a Σ13(134) grain boundary in Mo with S in hole 1 and S for its roomy atom; LDA (SIESTA, on a learned potential's structure, single-ζ); area-specific resistance (ASR) 1.133 fΩ m²
Cu Σ9(221) GB with interstitial O (site 1) and substitutional S (small-volume site); r²SCAN (CP2K, on a learned potential's structure); area-specific resistance (ASR) 1.384 fΩ m²